At the r²SCAN level, the (11-20) surface of Ca3BiO6 (R-3) (ending in O over O and, on the other side, ending in O over Ca, O and Ca) shows an averaged surface energy E_surf of 0.77 J/m2 and a directionally averaged mean tensile surface stress f of 0.1 N/m. At the r²SCAN level, the (110) surface of Nd3TaO7 (C2221) (ending in O over 2 O and, on the other side, ending in O over O and 2 O) shows an averaged surface energy E_surf of 1.07 J/m2, an energy of occupied surface states above the valence band maximum of 0.44 eV and a directionally averaged mean tensile surface stress f of 1.6 N/m. At the r²SCAN level, the (100) surface of ZnAl2S4 (Fd-3m) (ending in half a plane of Zn over 2 S) shows an averaged surface energy E_surf of 0.64 J/m2, an energy of occupied surface states above the valence band maximum of 0.84 eV, an E_CBM − ESS (lowest unoccupied surface state) of 0.22 eV and a directionally averaged mean tensile surface stress f of 0.5 N/m. At the r²SCAN level, a (111)-oriented L21 Ni2HfSn surface (Hf-terminated, with Ni beneath and, on the other side, Ni-terminated, with Sn beneath) shows an averaged surface energy E_surf of 1.93 J/m2 and a directionally averaged mean tensile surface stress f of 2.4 N/m. At the r²SCAN level, a (101)-oriented SrMnRhGe2 surface (I-4m2) (Mn-terminated, with Ge, Ge, Rh, Sr, Mn, Ge, Ge, Rh and Sr beneath and, on the other side, Sr-terminated, with Rh and Ge beneath) shows an averaged surface energy E_surf of 1.20 J/m2 and a directionally averaged mean tensile surface stress f of 0.6 N/m. At the r²SCAN level, a (100)-oriented A15 Mo3Ge surface (Mo-terminated, with Mo2Ge beneath and, on the other side, Mo2Ge-terminated, with Mo beneath) shows an averaged surface energy E_surf of 2.58 J/m2 and a directionally averaged mean tensile surface stress f of 2.6 N/m. According to r²SCAN, a (001)-oriented Ti5TaC5 surface (C2/m) (Ti-terminated, with TiC beneath and, on the other side, TiC-terminated, with C beneath) has an averaged surface energy E_surf of 2.66 J/m2 and a directionally averaged mean tensile surface stress f of 1.0 N/m. At the r²SCAN level, a (0001)-oriented Ru7B3 surface (P6_3mc) (terminated by 4 Ru, with 3 Ru beneath and, on the other side, terminated by 3 B, with 3 Ru beneath) shows an averaged surface energy E_surf of 2.72 J/m2 and a directionally averaged mean tensile surface stress f of 0.7 N/m.